DFT results

* GeBi2S2Te2 in R3m, #160, two-dimensional structure, number of layers: 1: r2SCAN+rVV10 (remark: doubtful) electron affinity 4.86 eV
* (001) YSc2N3 surface in Cmcm, #63, film thickness 7.0 Å: B3LYP electron affinity 2.12 eV
* (110) GeSiO4 surface in C222_1, #20, film thickness 5.0 Å: HSE06@PBE electron affinity 3.75 eV
* (11-20) KScSTe surface in R3m, #160, film thickness 4.1 Å: PBEsol electron affinity 2.98 eV
* (100) Ga2Te5 surface in I4/m, #87, film thickness 7.9 Å: LDA electron affinity 4.35 eV
* (001) ZrTiO4 surface in P2/c, #13, film thickness 7.6 Å: PBEsol electron affinity 3.70 eV
* (010) Sn2Si3C2Ge3 surface in Cm, #8, film thickness 3.8 Å: r2SCAN electron affinity 4.02 eV
* (11-20) InAlO3 surface in R3c, #161, film thickness 10.4 Å: PBE+D3 electron affinity 5.02 eV